Computed values

3C-SiC, defect pair of C-site O and a Si vacancy, 3C polytype, charge -1, spin 1/2, about Cs symmetry, nucleus: C with 4 Si at 1.88 to 1.91 Å, 2.93 Å from the atom with the most spin by PBEsol on HSE06 geometries (remark: not a gapped ground state in this method) => ¹³C Fermi contact term a 7.04 MHz, anisotropic ¹³C HFC A_aniso (A∥ = A_iso + 2A_aniso) 3.47 MHz, net spin within the atom's Voronoi cell 0.032 electrons